Calculated properties

HSE06 run on Cs2HfI4Br2 [P42/mnm] finished: calculated lowest direct bandgap = 3.34 eV, calculated band-gap energy (incl. SOC) = 3.04 eV
HSE06 run on KLiO [Pnma, No. 62] finished: formation energy from the elements = -1.43 eV atom⁻¹
r²SCAN+rVV10 run on BaHo2Te4 [Pnma, No. 62], (1 0 0) surface plane, against: TiO2 (remark: 4f levels left out) finished: semi-local DFT ionization potential (IP) = 4.22 eV, electron affinity (semilocal DFT) = 3.20 eV
r2SCAN run on Sc16Pt7Ge8 [Pm, No. 6] finished: formation energy from the elements = -1.08 eV atom⁻¹